Calculated properties

At the r2SCAN meta-GGA level, Si (space group P63/mmc) (hexagonal-diamond structure, in tension along [0001], other stresses relaxed) shows an elastic strain energy per atom under a tensile strain of 15% of 235.2 meV atom⁻¹, an elastic strain energy per atom under a tensile strain of 17.5% of 300.2 meV atom⁻¹, an elastic strain energy per atom under a tensile strain of 20% of 365.4 meV atom⁻¹ and an elastic strain energy per atom under a tensile strain of 22.5% of 428.7 meV atom⁻¹. According to ωB97M-V/SMD//B3LYP-D4, the second transition state in the aqueous oxidation of the Si-Si bond of SiH(OH)-SiH2 in the ring SiH(OH)(SiH2)5 (a cluster model of amorphous silicon) by peracetic acid (3 further explicit waters, etchant at 1 mol/L, multistep oxidation; at this point: Si-O forms, Si-Si breaks and O-O breaks) has a Si–Si(leaving group) Wiberg bond index of 0.75, an intrinsic atomic orbital (IAO) charge on the Si center of 0.87 e and an IAO atomic charge on the departing Si atom of 0.18 e. At the HSE06 hybrid DFT level, a complex of a H interstitial and an O interstitial in zinc-blende SiGe (atomically ordered alloy, net magnetization 0 μB/cell (q = +1), 1 μB/cell (q = 0), metastable structure at q = +1) (remark: one charge is never the lowest (negative U); such energies were too low in their lab check) shows a vertical photoluminescence energy for electron capture at charge +1 of 0.26 eV and a vertical photoionization energy for hole emission from charge state +1 of 0.83 eV. According to r²SCAN+rVV10//rev-vdW-DF2, *CHNCH → *CHNC + *H over Pt(111) (remark: not checked against measurements) has a reaction energy E_rxn, non-interacting separate adsorbates of 0.09 eV. At the HSE06 hybrid DFT level, a complex of C substituting for O and Cl substituting for O in monoclinic ZrO2 (energetically preferred configuration in each charge state) (remark: its two charges lie on unlike sites or axes; not checked against measurements) shows a trap level Et − Ev (+3/-1) of 2.89 eV, a pressure coefficient of ε(+3/-1) − EV of 14 meV/GPa and a pressure coefficient of the (+3/-1) transition level relative to the conduction band, as depth below the CBM of -17 meV/GPa. At the HSE06 hybrid DFT level, a complex of Li substituting for Zn and Na substituting for Zn in ZnO (charge -1, spin 1/2, about C1 symmetry, nucleus: Na with 4 O at 2.15 to 2.28 Å, part of the defect, 2.28 Å from the atom with the most spin) (remark: the isotropic part lacks core polarization) shows a ²³Na Fermi contact term of 0.58 MHz and a ²³Na axial hyperfine parameter b (with A∥ = a + 2b) of 6.50 MHz. According to r2SCAN meta-GGA, In on Ga's site at the P core of the 30° Shockley partial in GaP (space group F-43m) (Burgers vector 1/6⟨112⟩, line along ⟨110⟩, glide plane (111), core structure: glide set, with its core atoms paired along the line, one defect per 15.4 Å of line) has a shortest interatomic distance from In in the bulk crystal (charge state 0) of 2.50 Å, a Lowdin charge of In, bulk defect in charge state 0 of 0.32 e and a defect-induced volume change upon relaxation in the bulk, charge 0 of 10.0 Å3. At the HSE06 hybrid DFT level, an O vacancy with added NH near the interface of amorphous HfO2 on amorphous Al2O3 (d_int = 0.1 Å (in a-Al2O3, from interface #1)) (remark: one site in one model; its depth differs with its charge) shows a total spin magnetic moment (q = +2) of 0.00 Bohr magnetons. At the r2SCAN meta-GGA level, wz-Al0.67Sc0.33N alloyed with As at an anion fraction of 2.08% (zero stress, single Al32Sc16N47As SQS, homogeneous polarization switching via the nonpolar h-BN-like phase) (remark: not checked against measurements) shows a switching barrier Eb of 136.5 meV per formula unit, an energy of the switched state referenced to the as-built state, dopants staying on the same sites of 14.3 meV per formula unit and a c-axis spontaneous polarization, half the polarization change on switching of 107.6 μC/cm². According to RPBE//r²SCAN+rVV10, the etch step (*Ge)(*GeH)2Ge• + XeF2(g) → (*Ge)(*GeH)2GeF + XeF(g) (the dangling bond taking F from XeF2) on H-Ge(110) surface with each top Ge atom singly terminated (1.36 nm² supercell) (remark: not checked against measurements) has an energy change on adsorption of the intact reactant (negative if bound) of 0.15 eV. According to GGA-PBEsol, (Li, Hf) co-doped layered hexagonal AlN with 4.17% Li and 8.33% Hf on the cation sites, layers held flat (stress-free, Al42Hf4Li2N48 SQS supercell, one configuration) (remark: not checked against measurements) has a total energy relative to the wurtzite structure of 121.1 meV per formula unit. At the r²SCAN+rVV10 level, a Si dangling bond (backed by two C and one O) near the interface of SiO2 on 3C-SiC(001) (0.8 Å into the 3C-SiC from interface 1, total charge 0, reaction: Si• + H2O → Si-OH + H) (remark: one path at one site in one model; the bonds that change differ from those named; a higher saddle may be missing; more than one step, with one saddle converged; not checked against measurements) shows a forward reaction barrier of 2.33 eV. According to HSE06 hybrid DFT, Zr substituting for La in rhombohedral LaAlO3 (using elemental reference phases for the atomic chemical potentials) (remark: a hybrid suits this metal reservoir poorly; not checked against measurements) has a defect formation energy at mid-gap of 1.67 eV, a most stable charge state with the Fermi level at midgap of 1 e, a formation energy E_f of the defect with charge +1 for a Fermi level at the top of the valence band of -1.07 eV, a formation energy E_f of the defect with charge 0 for a Fermi level at the top of the valence band of 3.41 eV and a formation energy E_f of the defect with charge -1 for a Fermi level at the top of the valence band of 8.81 eV. At the r²SCAN+rVV10 level, a β-Ga2O3(010) slab in vacuum (9 cation layers, bulk space group C2/m) (indexed with a = 12.2 Å, b = 3.0 Å, c = 5.8 Å, no adsorbates) (remark: not checked against measurements) shows a cation layer 1–2 spacing (surface layer = 1, avg. of both sides) of 1.737 Å. At the rev-vdW-DF2 level, an ordered monolayer of the carboxylic acid C13H23F3O2 (R-COOH → RCOO* + H*, R = 12,12,12-trifluorododecyl, H* on a surface anion) on uncoated GaN(10-10) substrate (Γ = 4.06 molecules nm⁻², 2/cell) shows a n(gauche) for the tail bonds of 0 per cell, a ⟨N_bonds⟩ (molecule–surface) of 1.5 per molecule and an average O–Ga bond length (molecule–surface) of 1.96 Å. According to RPBE//rev-vdW-DF2, IrCl(CO)3 on the Al/Ir-terminated (110) surface of IrAl at an initial H coverage of 7.8 atoms nm⁻² (1.02 nm² surface supercell) (remark: the same calculation in rev-vdW-DF2 missed its lab check on clean surfaces; a bond is so stretched that an adsorbate may be little more than its pieces; an adsorbed state may be short-lived; it may split as it lands) has an adsorption energy difference from the bare surface (positive if weaker) of -0.07 eV. At the r2SCAN meta-GGA level, C on O's site in a stack of amorphous Al2O3 between Ru(0001) electrodes (8.7 Å from the electrode's outer plane at interface 1, in the amorphous Al2O3, at a site bonded to 3 Al, 10.5×10¹³ per cm²) (remark: one site in one model; the defect moves or rebonds away from this site; includes another atom's leaving its site) shows a stable charge state for EF at the electrode Fermi level of 0.00 e, a defect-induced gain in Bader electrons of the electrode of 0.06, a Bader partial charge of C of -1.79 e and a d(C–O), shortest bond of the C atom of 1.580 Å. According to RPBE ΔSCF on r²SCAN+rVV10 geometries, a surface Cu atom (bonded to 9 Cu, and to Si of the adsorbate; level with the adsorbate-free surface's top heavy atom; one of 2 alike) beside the adsorbed product of the step SiH3(NiPr2) → SiH3* + NiPr2* on bare (111)-oriented copper surface (at a coverage of 1.14/nm²) (remark: its lab check passed, but had no case like this; the product may have lower forms) has a Cu 2p3/2 BE (vs. EF, one-point calibration to experiment) of 932.87 eV and a Cu 2p3/2 relative binding energy (substrate line set to zero) of 0.06 eV. At the harmonic transition-state theory on rev-vdW-DF2 level, the elementary step *SiFI2 → *SiFI + *I on tetragonal-phase MoSi2(110) with mixed Mo/Si termination (remark: this method missed its lab check on barriers) shows a log10 k_fwd (s⁻¹) at 200 °C of 10.7, a log10 k_fwd (s⁻¹) at 300 °C of 11.2, a log10 k_fwd (s⁻¹) at 400 °C of 11.4 and a log10 of the reverse rate constant in s⁻¹ at 300 °C, per site at unit coverages of 13.0. At the r²SCAN ΔSCF on HSE06 geometries level, a Si atom (bonded to 4 O at 1.61 to 1.66 Å; 3.8 Å from the defect's centre; 0.8 Å into the amorphous SiO2 from the interface) at interstitial O (charge 0; 1.8 Å into the amorphous HfO2 from the interface) in a stack of a-HfO2/a-SiO2 stack (remark: atoms' shifts narrowly missed their lab check; one small model of the interface; includes a wider rearrangement of the stack; atoms move off their sites; the frozen core made Si's shifts 12% too large in test molecules) shows a Si 2p CLS vs. the same atom with the defect absent of 0.16 eV. According to r2SCAN meta-GGA, Ag_i in amorphous HfO2 (q = 0, average of the lowest-energy sites of the cells) (remark: this method missed its lab check; a learned potential made the glass; an electronic state is unsure) has a shortest interatomic distance from Ag of 2.31 Å. According to r2SCAN meta-GGA, an O atom (bonded to 3 In and 1 Zn; 3.73 Å from the defect) at interstitial H (charge -1; as H on metal; nearest metals Zn at 1.7 Å, In at 1.9 Å, Zn at 2.6 Å, In at 3.2 Å and In at 3.3 Å) in amorphous In-Ga-Zn oxide (In:Ga:Zn = 5:1:3) (remark: not checked against measurements; a learned potential made the glass; usually not the lowest form at this charge; includes a lasting rearrangement of the glass; without the cell's charged background, about 0.2 eV higher per unit of positive charge; with the core hole its sign may differ) has an initial-state O 1s core-level binding energy shift relative to the O average in the defect-free film of -0.47 eV and an initial-state ΔBE(O 1s) vs. the same atom without the defect of -0.09 eV. At the PBE0-D3(BJ) on r²SCAN+rVV10 geometries level, the reaction Si-C + H2S → Si-SH + H-C of one molecule with one Si-C bond in amorphous silicon oxycarbide with 9% C and no H (modelled as Si42C10O64) (at one 1.88 Å bond picked as typical, with the attacked Si bonded to 2 O and 2 C, and the leaving C to 4 Si at angles of 87°, 109° and 139° to the bond) (remark: the same calculation in r2SCAN+rVV10 missed its lab check on reaction energies; the glass is a bond-switching model) shows an E(product) − E(empty glass) − E(free molecule) of 1.20 eV. According to binary-encounter-Bethe (BEB) theory on Hartree-Fock orbitals with an ωB97M-V threshold, gaseous InH(NH2)2 (name: diamidohydridoindium) (remark: this method missed its lab check) has a peak electron-impact TICS of 9.68 Å².